At the r2SCAN level, AlGa11 in Cm shows a density of 5.043 g/cm³, a mean distance to the nearest neighbour of 2.528 Å, a lattice constant a of 12.16 Å, a lattice constant b of 6.978 Å, a lattice constant c of 7.419 Å and a β of the conventional cell of 123.9 °.
According to rVV10, CsKAgF5 in Pmmm (remark: doubtful: it includes the strain energy of another functional's geometry) has a formation energy of -2.07 eV/atom.